{"compound": "monoclinic MgCd2Te3", "space_group": "C2", "system": "[100], [010] shear strain component = +1.5%", "method": "HSE06", "calculated smallest direct gap [eV]": 1.593}
{"compound": "monoclinic AsS3F", "space_group": "Pc", "system": "lattice parameters set to PS3F values", "method": "r2SCANh", "calculated smallest direct gap [eV]": 2.534}